First-principles data

According to r2SCAN, Co4In (I4/m) has a spontaneous magnetization of 1.24 T and a spin polarization of the density of states at the Fermi level of -57 %. At the r2SCAN level, VFe4Ir (F-43m) shows a spontaneous magnetization of 1.33 T and a spin polarization of the density of states at the Fermi level of -73 %. At the r2SCAN level, Nb2Co3Rh3 (Pmmm) shows a spontaneous magnetization of 0.37 T and a spin polarization of the density of states at the Fermi level of -74 %. According to r²SCAN+rVV10, Sr3MnAs3 (Pnma) has a spontaneous magnetization of 0.24 T and a spin polarization of the density of states at the Fermi level of 100 %.